First-principles data

[rev-vdW-DF2//r2SCAN+rVV10] a-SiO2 with a surface OH coverage of 4.1 per nm², reaction [C2H3O2]* + HfCp(NMe2)3 → NMe2* + [C2H3O2]Hf(C5H5)(NMe2)2 (HfCp(NMe2)3 = (cyclopentadienyl)tris(dimethylamido)hafnium) at a full inhibitor layer of acetic acid (bound by AcOH + OH* → C2H3O2* + H2O; 3.4 per nm²), less one molecule per cell,, 1.45 nm² supercell (remark: not checked against measurements; an unconfirmed saddle; one patch of a glass that a learned potential made; the slab has a lower form): transition-state energy (relative to the separated reactants) = 0.31 eV, activation barrier (from the adsorbed state) = 1.11 eV
[optB88-vdW//r2SCAN+rVV10] pristine Ru(0001), reaction MoO2Cl2 → MoO2Cl2* (between the inhibitors) at a full inhibitor layer of trimethoxy(propyl)silane (bound by Si(nPr)(OMe)3 → SiC6H15O3* + ½ H2; 1.9 per nm²), 1.57 nm² supercell (remark: not checked against measurements; the inhibitors move aside, over an unknown barrier; the top may be a constrained point on the way into the layer): transition-state energy (relative to the separated reactants) = -0.41 eV
[ωB97M-V//r2SCAN+rVV10] a-Al2O3 with a surface OH coverage of 7.2 per nm², reaction O-H* + Ru(EtCp)2 → O-Ru(EtCp)* + EtCpH (Ru(EtCp)2 = bis(ethylcyclopentadienyl)ruthenium) at a full inhibitor layer of acetic acid (bound by AcOH + OH* → C2H3O2* + H2O; 5.4 per nm²), 1.11 nm² supercell (remark: not checked against measurements; from a constrained structure, not a true saddle; one patch of a glass that a learned potential made; the reference layer relaxed to a lower form; the slab has a lower form): transition-state energy (relative to the separated reactants) = 5.70 eV, shift of the transition-state energy by the inhibitor (inhibited less uninhibited surface, each at its best site) = 4.68 eV
[optB88-vdW//r2SCAN+rVV10] a-HfO2 with a surface OH coverage of 6.7 per nm², reaction O-H* + HfCp(NMe2)3 → O-Hf(C5H5)(NMe2)2* + HNMe2 (HfCp(NMe2)3 = (cyclopentadienyl)tris(dimethylamido)hafnium) at a full inhibitor layer of aniline (bound by aniline + OH* → C6H6N* + H2O; 4.2 per nm²), 1.19 nm² supercell (remark: not checked against measurements; a surface atom is drawn up, over an unknown barrier; an unconfirmed saddle; one patch of a glass that a learned potential made): transition-state energy (relative to the separated reactants) = 1.20 eV, activation barrier (from the adsorbed state) = 2.15 eV, shift of the transition-state energy by the inhibitor (inhibited less uninhibited surface, each at its best site) = 2.93 eV
[optB88-vdW//r2SCAN+rVV10] amorphous Si3N4 film surface with NH2 and NH site densities of 4.3 and 4.3 nm⁻², respectively, reaction Mo(CO)6 → MoC6O6(NH2)* (in which the surface's Si-N bond parts, with what it took from the surface in brackets) at a full inhibitor layer of CF3COOH (bound by CF3COOH + NH2* → C2O2F3* + NH3; 3.4 per nm²), less one molecule per cell,, 1.16 nm² supercell (remark: not checked against measurements; its edge-sharing tetrahedra may be unusually reactive; one patch of a glass that a learned potential made; the slab has a lower form): transition-state energy (relative to the separated reactants) = 1.41 eV, activation barrier (from the adsorbed state) = 2.26 eV, shift of the transition-state energy by the inhibitor (inhibited less uninhibited surface, each at its best site) = 0.51 eV, reaction energy (from the separated reactants to the adsorbed products) = -0.34 eV
[r2SCAN+rVV10] pristine W(110), reaction HfCp(OMe)3 → C8H13HfO3* + H* (by C-H scission; HfCp(OMe)3 = (cyclopentadienyl)trimethoxohafnium) at a full inhibitor layer of butanethiol (bound by BuSH → C4H9* + S* + ½ H2; 2.7 per nm²), 1.48 nm² supercell (remark: not checked against measurements): transition-state energy (relative to the separated reactants) = 0.41 eV, activation barrier (from the adsorbed state) = 1.31 eV, shift of the transition-state energy by the inhibitor (inhibited less uninhibited surface, each at its best site) = 3.71 eV, reaction energy (from the separated reactants to the adsorbed products) = -0.85 eV
[optB88-vdW//r2SCAN+rVV10] amorphous MoO3, OH coverage 4.1 nm⁻² (native MoOx model), reaction O-[C6H11]* + MoO2Cl2 → O-MoOCl2(O[C6H11])* at a full inhibitor layer of 3-hexyne (bound by hexyne + H* → C6H11*; 2.7 per nm²), 1.46 nm² supercell (remark: not checked against measurements; one patch of a glass that a learned potential made): transition-state energy (relative to the separated reactants) = 0.51 eV, activation barrier (from the adsorbed state) = 1.29 eV, reaction energy (from the separated reactants to the adsorbed products) = -0.89 eV
[optB88-vdW//r2SCAN+rVV10] pristine Cu(111), reaction Ru(dmbd)(CO)3 → Ru(dmbd)(CO)2* + CO* (Ru(dmbd)(CO)3 = tricarbonyl(2,3-dimethylbutadiene)ruthenium) at a full inhibitor layer of butylphosphonic acid (bound by BuPO3H2 → PC4H10O3* + ½ H2; 5.4 per nm²), 1.48 nm² supercell (remark: not checked against measurements; a surface atom is drawn up, over an unknown barrier; from a constrained structure, not a true saddle; the inhibitors move aside, over an unknown barrier): transition-state energy (relative to the separated reactants) = 3.01 eV, activation barrier (from the adsorbed state) = 3.61 eV